Calculated properties

crystal	space group	case	functional	remark	result
antipolar orthorhombic (Pbca) Hf0.5Zr0.5O2 with Y on 12.5% of the cation sites and compensating vacancies on 3.12% of the O sites	-	stress-free, one quasi-random Hf14Zr14Y4O62 cell	LDA	not checked against measurements	energy relative to the polar Pca21 phase -0.6 meV per formula unit
the reaction CHCHCHCHC* → CCHCHCHC* + H* on Al-terminated θ-CuAl2(001)	-	-	harmonic transition-state theory on rev-vdW-DF2	this method missed its lab check on barriers	log10 of the forward rate constant in s⁻¹ (200 °C) 5.4; log10 of the forward rate constant in s⁻¹ (300 °C) 6.8; log10 of the forward rate constant in s⁻¹ (400 °C) 7.8; log10 of the backward rate constant in s⁻¹ (300 °C, per site at unit coverages) 6.7
gas-phase reaction NbI5 + NH3 → NbI4(NH2) + HI	-	-	PBE0-D3(BJ)	not checked against measurements	reaction enthalpy at 298 K 34.5 kJ/mol; reaction entropy at 298 K and 1 bar 7 J/(mol K)
Ge on Sn's site beside a vacancy of S in free-standing monolayer 1T-SnS2	-	-	r²SCAN+rVV10	not checked against measurements	formation energy when neutral (from diamond-structure Ge, α-Sn and α-S) 2.62 eV
fluorite NiSi2(110) with a flat, clean surface	-	primitive surface cell	LAK + Boltzmann transport	the same calculation in r2SCAN missed its lab check on pure metals	diffuseness 1 - p of electron scattering (share of drift momentum lost, 0 if specular) 0.251; added resistivity times thickness per surface of a thick film (averaged over current directions) 6.75 μΩ cm nm; added resistivity times thickness per surface of a thick film (current along [1-10]) 10.84 μΩ cm nm; added resistivity times thickness per surface of a thick film (current along [001]) 2.64 μΩ cm nm; diffuseness 1 - p of electron scattering (share of drift momentum lost, 0 if specular) (before relaxation) 0.198; added resistivity times thickness per surface of a thick film (if it were fully diffuse) 26.92 μΩ cm nm
antipolar orthorhombic (Pbca) ZrO$_{2}$ with Nb on 12.5% of the cation sites and charge-compensating vacancies on 3.12% of the cation sites	-	stress-free, one quasi-random Zr27Nb4O64 cell	r²SCAN+rVV10	not checked against measurements	energy relative to the polar Pca21 phase -16.0 meV per formula unit
surface reaction cyclo[C(C(C)(CH$_{3}$))CHCC(C)CHCH](a) → cyclo[C(C(C)(CH$_{2}$))CHCC(C)CHCH](a) + H(a) on the Ru(10$\bar{1}$1) facet	-	-	rev-vdW-DF2	-	C-H distance in the transition state (breaking bond) 1.42 Å; magnitude of the transition state's imaginary frequency (rigid slab) 778 cm-1; net Bader charge on the adsorbate in the transition state -1.75 e; zero-point correction to the forward barrier -0.21 eV
dissociation of GaCl$_{2}$(NSi$_{2}$H$_{6}$)⁻ into GaCl(NSi$_{2}$H$_{6}$)⁻ and Cl in the gas phase	-	-	ωB97M-V//ωB97X-D3(BJ)	not checked against measurements	dissociation energy at 0 K 3.00 eV
amorphous SiO2 with 4.1 OH per nm²	-	inhibitor layer of 1,2-ethanedithiol (bound by ethanedithiol → C2H5S2* + H*, opening a bond of the surface), 1.45 nm² cell	r²SCAN+rVV10	this method missed its lab check on layers' densities and losses; one patch of a glass that a learned potential made; sensitive to the site; the slab has a lower form; this layer may not form	reaction energy per added molecule (from 0 to 0.7 per nm²) -1.30 eV; reaction energy per added molecule (from 0.7 to 1.4 per nm²) -0.02 eV; reaction energy per added molecule (from 1.4 to 2.1 per nm²) -0.28 eV; reaction energy per added molecule (from 2.1 to 2.8 per nm²) -0.20 eV; reaction energy per added molecule (from 2.8 to 3.4 per nm²) -0.36 eV; reaction energy per added molecule (from 3.4 to 4.1 per nm²) 0.16 eV
hydroxylated ($\bar{1}$11) surface of monoclinic HfO$_{2}$ with 2.3 terminal and 2.3 bridging OH groups per nm²	-	surface O atom (bonded to 3 Hf, and to Si of the adsorbate; 0.9 Å below the adsorbate-free surface's top heavy atom) beside reacted Si2Cl6 (split into Cl5Si2 (on Hf and O) and Cl (on Hf)), coverage 0.76 per nm²	r²SCAN+rVV10	other products may be lower	shortest bond length O-Hf 2.21 Å; longest bond length O-Hf 2.51 Å; bond length O-Si (to the adsorbate) 1.79 Å
non-crystalline In–Ga–Zn oxide with [In]:[Ga]:[Zn] = 1:3:6	-	O atom (bonded to 2 In and 1 Zn; 3.24 Å from the defect) at an O vacancy (charge 0; the missing O was bonded to 1 Ga and 3 Zn; nearest metals Zn at 1.5 Å, Ga at 1.5 Å, Zn at 2.0 Å, Zn at 2.3 Å and Zn at 3.4 Å)	HSE06 on r²SCAN geometries	such values missed their lab check; a learned potential made the glass	quadrupole coupling C_Q of ¹⁷O 6.27 MHz
LaF3(0001)	-	reaction La* + DME(g) → La(DME)* (DME = 1,2-dimethoxyethane) at a top La atom (originally bonded to 9 F), 1.33 nm² cell	HSE06-D3(BJ)//r²SCAN+rVV10	not checked against measurements	reaction energy of the ligand's uptake -1.16 eV
diamond cubic Si	Fd-3m	vacancy of Si next to a vacancy of Si, net spin 1 μB at charge +1 and 0 μB at charge 0	DD-r²SCAN	may be a broken-symmetry spin state; from an extrapolated curve; such barriers missed their lab check, and real ones can be far lower	classical capture barrier from the configuration-coordinate curves (electron capture at charge +1) 2.32 eV
hexagonal La2O3	P-3m1	interstitial Na, in the lowest form on its migration path	HSE06	not checked against measurements	relaxation volume (charge +1, Fermi level at the valence band top) 6.8 Å³; relaxation volume (charge +1, Fermi level at the conduction band bottom) 7.6 Å³
single gas-phase pair of neutral Ca and Cu atoms	-	lowest electronic state found, positive if the Cu end is positive	scalar-relativistic r²SCAN	-	dipole moment (0.2 Å apart) 1.01 D; dipole moment (0.25 Å apart) 1.14 D; dipole moment (0.3 Å apart) 0.87 D; dipole moment (0.35 Å apart) -0.44 D; dipole moment (0.4 Å apart) -3.51 D; dipole moment (0.45 Å apart) -4.36 D
Ni lattice-matched in-plane to an Pt(100) substrate	-	-	RPBE	the same calculation in r2SCAN+rVV10 missed its lab check on wetting	energy per atom to add monolayer 1 from the unstrained bulk metal (negative if it wets) 0.04 eV; energy per atom to add monolayer 2 from the unstrained bulk metal 0.13 eV; energy per atom to add monolayer 3 from the unstrained bulk metal 0.11 eV; change in surface energy from the first monolayer, against the bulk metal 0.07 J/m²; binding energy per atom of the first monolayer against free atoms (positive if bound) 4.10 eV; energy per atom to bury the first monolayer under the substrate's top layer -0.36 eV
amorphous InGaZnO4	-	Zn atom (bonded to 4 O; 2.88 Å from the defect) at interstitial H (charge -1; as H on metal; nearest metals Ga at 1.6 Å, Zn at 1.8 Å, Zn at 2.9 Å, Zn at 3.2 Å and Zn at 3.3 Å)	HSE06 on r²SCAN geometries	such values missed their lab check; a learned potential made the glass; the structure isn't a minimum in HSE06; usually not the lowest form at this charge	quadrupole coupling C_Q of ⁶⁷Zn -34.2 MHz
Si$_{0.5}$Ge$_{0.5}$(100)-(2×1), with one H on each dimer atom	-	etch step (*Si)2(*SiH)GeH + H2O(g) → (*Si)(*SiH)GeH(OH) + *SiH (H2O breaking the Ge-Si back bond), at a site where one Ge atom starts bonded to H at 1.54, Si at 2.40, Si at 2.41, Si at 2.44 Å, 1.22 nm² cell	HSE06-D3(BJ)//r²SCAN+rVV10	not checked against measurements; one random arrangement of the alloy	adsorption energy before reaction (negative if bound) -0.23 eV; reaction energy (from the separated reactants to the product) 0.77 eV
ordered Hf$_{0.5}$Zr$_{0.5}$O$_{2}$	No. 7	Y$_\text{Zr}$ center, polar orthorhombic phase, Hf and Zr in alternate (001) planes, charge -1	r²SCAN	such values missed their lab check, which had only other elements	initial-state Zr 3d binding-energy shift from the perfect crystal (one atom 3.5 Å from the defect's centre) -0.18 eV
strontium gold germanide (SrAu$_{2}$Ge$_{2}$)	No. 139	r2SCAN structure	r²SCAN + SOC	-	mean Fermi velocity 9.55 ×10⁵ m/s
bare Co(0001) substrate	-	ordered monolayer of the phosphonic acid C2H7O3P (R-PO(OH)2 → RPO3H* + ½ H2, R = ethyl), 4.76 molecules per nm², 1 per cell	BEEF-vdW on rev-vdW-DF2 geometries	not checked against measurements	reaction energy per molecule (from the uncoated surface and the gas, negative if favourable) -1.27 eV; work function of the uncoated surface 5.14 eV
corundum (alumina)	-	O$_\text{i}$–O$_\text{i}$ complex, in its lowest form at each charge	HSE06	not checked against measurements	relaxation volume (charge +1, Fermi level at the valence band top) 20.2 Å³; relaxation volume (charge +1, Fermi level at the conduction band bottom) 28.4 Å³
thermal ALD of Ir on Ir(211) from Ir(cod)Cp, then H2	-	doses: 10 Pa for 2 s then 100 Pa for 10 s, with 5 s purges, cod: 1,5-cyclooctadiene	a mean-field microkinetic model on rev-vdW-DF2 (worse than guessing on published processes)	this model missed its lab check; every site acts as a step edge in the model; the model has no sink for the precursor's carbon, so any that stays limits growth; no growth of Ir, with solid C favoured; that may be false, as this functional puts deposition too far uphill	net Ir growth per cycle (100 °C) 0.00 atoms/nm²
Ti (titanium)	No. 194	in shear on (0001) along [2-1-10], other stresses relaxed	r²SCAN	in r2SCAN the structure is unstable, or nearly so, even before it's strained	distance between the Ti-Ti neighbours that the load stretches most (at 0% shear strain) 2.872 Å; distance between the Ti-Ti neighbours that the load stretches most (at 1.4% shear strain) 2.889 Å; distance between the Ti-Ti neighbours that the load stretches most (at 3.5% shear strain) 2.915 Å; distance between the Ti-Ti neighbours that the load stretches most (at 7% shear strain) 2.961 Å; distance between the Ti-Ti neighbours that the load stretches most (at 10.5% shear strain) 3.010 Å; distance between the Ti-Ti neighbours that the load stretches most (at 14% shear strain) 3.064 Å